Computed values

RPBE ΔSCF on r2SCAN+rVV10 geometries run on bare C54-TiSi2(001), Ta atom (bonded to 5 N) of intact adsorbed Ta(NMe2)5, coverage 0.64 per nm² (remark: not checked against measurements; the thin slab distorts; the surface is metastable, as it has a lower form; at best metastable, as a reacted form is lower; a charge-transfer final state, so the main line may lie higher; less sure for a transition metal in a compound) finished: core-level Ta 4f7/2 binding-energy shift (relative to Ta bonded to 5 N in gaseous Ta(NMe2)5, after adding the adsorbate-free surface's work function) = -0.69 eV
PBEsol ΔSCF on r2SCAN+rVV10 geometries run on clean (100) facet of the cubic polymorph of TaN (distorted structure), surface Ta atom (bonded to 5 N, and to F of the adsorbate; 0.7 Å below the adsorbate-free surface's top heavy atom) beside intact adsorbed hexafluorobutadiene, adsorbate coverage of 0.65 per nm² (remark: its lab check passed, but had no case like this; the thin slab distorts; the surface is metastable, as it has a lower form; the slab is probably too thin, so it may be 0.4 eV off; at best metastable, as a reacted form is lower) finished: XPS chemical shift of Ta 4f7/2 from the substrate component = -0.01 eV